[r2SCAN meta-GGA] C₂InSiTi₄ (P-6m2): formation energy from the elements = -0.86 eV per atom
[r2SCAN+SOC] Cd₃S₂Se (R3m): formation energy from the elements = -0.80 eV per atom
[SevenNet-l3i5 (machine-learned potential)] C₃La₂V₂ (C2/m): formation energy from the elements = -0.43 eV per atom
[r2SCAN+SOC] Ga₅Zn (Cmmm) (remark: doubtful: it includes the strain energy of another functional's geometry): formation energy from the elements = 0.13 eV per atom